Simulation summary

* Y3CuO [P4/mbm]: r2SCAN meta-GGA mean density of states in a window of roughly ±0.2 eV centred on EF 0.707 states/eV per atom
* CrCuRbTe2 [I-4m2, #119]: DFT (PBEsol) mean density of states in a window of roughly ±0.2 eV centred on EF 0.413 states/eV per atom, spin polarization near EF 100 %, maximum site-projected spin moment 3.508 Bohr magnetons
* ZrTi2C [P6_3/mmc, #194]: HSE06 hybrid DFT mean density of states in a window of roughly ±0.2 eV centred on EF 0.430 states/eV per atom
* CuZn3S4 [P-43m, #215], +3% strain along [111], no Poisson relaxation: DFT (PBEsol) mean density of states in a window of roughly ±0.2 eV centred on EF 0.596 states/eV per atom, E_strain 6.426 meV/atom, stress along the uniaxial loading direction (positive for tension) 3.708 GPa
* V2Sc [P6/mmm, #191], +3% (0001) biaxial strain, out-of-plane dimension fixed: DFT (PBEsol) mean density of states in a window of roughly ±0.2 eV centred on EF 1.072 states/eV per atom, mean magnitude of the group velocity on the Fermi surface 2.583 10⁵ m/s, E_strain 25.82 meV/atom, average in-plane stress (tensile positive) 8.322 GPa
* Ag3Rh3Ru2 [Pmm2, #25]: r2SCAN meta-GGA mean density of states in a window of roughly ±0.2 eV centred on EF 0.862 states/eV per atom, spin polarization near EF 1.79 %, maximum site-projected spin moment 1.641 Bohr magnetons
* Ir8Co [I4/mmm]: v2-sregTM mean density of states in a window of roughly ±0.2 eV centred on EF 0.991 states/eV per atom
* Si5C3 [P-4m2, #115], at the lattice parameters of Ge5C3: WC mean density of states in a window of roughly ±0.2 eV centred on EF 0.256 states/eV per atom